DFT results

Task: estimate the r²SCAN+U result for tetragonal TaHfCrO6 in P4_2nm.
Answer: O 2p electron count per atom (filled states) 4.9 and mean energy of the filled oxygen 2p states measured from the valence band edge -3.15 eV